DFT results

Q: What does PBE give for a LaRe₄Si₂(010) slab in Cmmm, No. 65 (another termination)?
A: The γ_surf is 1.61 J m⁻².

Q: What does r²SCAN give for the (101) surface of CaW2Al4 in I4/mmm?
A: The γ_surf is 1.76 J m⁻².

Q: What does r²SCAN+rVV10 give for a MgH₂F₄(100) slab in P2₁/c, No. 14?
A: The γ_surf is 0.13 J m⁻².

Task: estimate the r²SCAN result for a BaTh₂N₃(0001) slab in P-3m1, No. 164.
Answer: γ_surf 0.78 J m⁻²

Q: What does PBE give for a CuZn₃Te₄(110) slab in P-43m, No. 215?
A: The γ_surf is 0.28 J m⁻².

Q: What does r²SCAN give for a HoIrGa(112) slab in Pnma, No. 62?
A: The γ_surf is 1.48 J m⁻².

Task: estimate the r²SCAN+rVV10 result for a HfNF(0001) slab in R-3m, No. 166.
Answer: γ_surf 0.69 J m⁻²

Task: estimate the r²SCAN result for the (001) surface of MoGe2 in Pnma.
Answer: γ_surf 1.70 J m⁻²

Q: What does PBE give for a CsCl-type LaAg(110) slab?
A: The γ_surf is 0.74 J m⁻².

Task: estimate the r²SCAN+rVV10 result for the (01-12) surface of BaAlSnH in P3m1 (remark: may be polar).
Answer: γ_surf 0.90 J m⁻²

Q: What does r²SCAN give for a CaAu₂Si₂(101) slab in I4/mmm, No. 139?
A: The γ_surf is 0.93 J m⁻².

Task: estimate the r²SCAN result for the (10-12) surface of Hf4NS in P63/mmc.
Answer: γ_surf 2.11 J m⁻²

Q: What does r²SCAN give for a Pd₈P(001) slab in Cmmm, No. 65?
A: The γ_surf is 1.59 J m⁻².

Q: What does r²SCAN give for the (001) surface of ScPS in Cmce?
A: The γ_surf is 0.37 J m⁻².

Task: estimate the r²SCAN+rVV10 result for a Ta₂N₂Se(0001) slab in P-3m1, No. 164 (another termination).
Answer: γ_surf 0.79 J m⁻²

Q: What does r²SCAN give for the (0001) surface of CsPd3Pb5 in P6/mmm (another cut)?
A: The γ_surf is 0.25 J m⁻².

Task: estimate the PBE result for the (100) surface of Y3Pb in Pm-3m.
Answer: γ_surf 0.87 J m⁻²

Q: What does r²SCAN+rVV10 give for a BiRhTe(100) slab in Pc, No. 7?
A: The γ_surf is 0.68 J m⁻².

Q: What does r²SCAN give for the (10-14) surface of MgTiN2 in R-3m?
A: The γ_surf is 1.21 J m⁻².

Q: What does r²SCAN+rVV10 give for a γ-ZrH(112) slab?
A: The γ_surf is 2.04 J m⁻².

Q: What does r²SCAN+rVV10 give for a Pb₂SCl₂(0001) slab in P-3m1, No. 164?
A: The γ_surf is 0.11 J m⁻².

Task: estimate the r²SCAN+rVV10 result for the (0001) surface of Hf5Hg3C4 in P-3m1.
Answer: γ_surf 0.96 J m⁻²

Q: What does r²SCAN give for a CaPdH(111) slab in Cmcm, No. 63?
A: The γ_surf is 0.65 J m⁻².

Q: What does PBE give for the (001) surface of Ba3Cu2Au2 in Imm2?
A: The γ_surf is 0.25 J m⁻².